DFT results

Within r²SCAN, Sc2Pd2Pb (P4/mbm) (-3% biaxial strain in the (110) plane) is found to have an energy relative to the unstrained cell of 17.48 meV/atom and a mean in-plane stress, positive in tension of -5.150 GPa.

Within HSE, rhombohedral Pb3Cd2S3Te2 (R3m, no. 160) (-1.5% axial strain in the [1-100] direction) is found to have a calculated band gap of 1.03 eV.

TaNiPt (C2/m) (+3% biaxial strain in the (001) plane) was studied in CHGNet 0.3.0 (machine-learned potential), where its energy relative to the unstrained cell equals 8.347 meV/atom and its mean in-plane stress, positive in tension equals 2.677 GPa.

HfMn3Ga8 (P3m1) (at 6 GPa) was studied in rSCAN, where its density of states within about 0.4 eV of the Fermi level equals 0.381 states/eV per atom, its spin polarisation near the Fermi level equals -7.07 % and its largest spin moment on one atom equals 3.817 μB.

Within GGA-PBEsol, tetragonal Ni3P2 (P-4m2, no. 115) (+1% axial strain in the [100] direction) is found to have a density of states within about 0.2 eV of the Fermi level of 0.726 states/eV per atom, an energy relative to the unstrained cell of 0.305 meV/atom and a uniaxial stress, positive in tension of 0.638 GPa.

Within HSE, rhombohedral KYIn2Cl6 (R3, no. 146) (R3 configuration, 40% heteroatomic pairs) (remark: doubtful: it relaxed to a cell whose proportions differ from the given one's by over 8%) is found to have a volume of 34.6 Å³ per atom.

orthorhombic YAuOS (Cmme, no. 67) (-1% (001) biaxial strain) was studied in r²SCAN, where its volume equals 17.5 Å³ per atom.

Within r²SCAN, orthorhombic Cu3SF8 (C222, no. 21) is found to have a volume of 13.6 Å³ per atom.